orthorhombic yttrium nickel phosphide (Y₃Ni₄P₄) (Immm) | r²SCAN (remark: −1.56 eV on another face) | E_ads of NH₂ (r2SCAN): -1.16 eV